| crystal | symmetry | system | functional | E_form [eV/atom] |
|---|---|---|---|---|
| TiSeTe | - | freestanding sheet | DFT (PBE) | -0.92 |
| YInGa2N4 | I-4 | - | PET-OMat-S+D3(BJ) (machine-learned potential) | -0.66 |